{"compound": "MgO", "space_group": "Fm-3m", "system": "nearest-neighbor V_Mg–V_Mg pair, charge -2, spin 1, about D2h symmetry, nucleus: Mg with 6 O at 2.01 to 2.16 Å, 2.04 Å from the atom with the most spin, mean of 4 alike", "method": "DD-PBE0 on HSE06 geometries", "magnesium-25 quadrupole coupling constant eQV_zz/h [MHz]": -2.77, "Voronoi spin population of the atom [electrons]": 0.002}